[r2SCAN+rVV10] ScSbTe(1 1 1) slab in P4/nmm, No. 129: vacuum work function = 4.44 eV
[r2SCAN] Cu7Be6 in I4/mmm, (112) surface: vacuum work function = 4.95 eV
[r2SCAN+D4] delta-Sb2Te(01-11) slab: vacuum work function = 4.25 eV
[r2SCAN] Nd3ON2(01-13) slab in P-3m1, No. 164: vacuum work function = 2.20 eV
[r2SCAN] Sc3B4S(0001) slab in P-6m2, No. 187: vacuum work function = 5.23 eV
[r2SCAN] Au3Cu2Fe3(0 0 1) slab in P4/mmm, No. 123: vacuum work function = 4.88 eV
[r2SCAN+D4] Zr(11-26) slab in R-3m, No. 166: vacuum work function = 3.36 eV [lab value: Zr (phase not stated): work function = 4.1 eV (polycrystal, Richardson value with fitted prefactor, thermionic emission)]
[r2SCAN] TlAu2Na(0 1 0) slab in Cmcm, No. 63: vacuum work function = 3.52 eV